First-principles data

Crystal, Space group, Functional, Vickers hardness (empirical estimate) [GPa], Longitudinal speed of sound in a polycrystal [km/s], Transverse speed of sound in a polycrystal [km/s], Elastic Debye temperature [K]
InB3N4, No. 215, PET-OMat-S (machine-learned potential), 18.05, 8.945, 4.810, 794.0
B6Sb5As, No. 8, PBEsol, 13.71, 6.196, 3.879, 493.1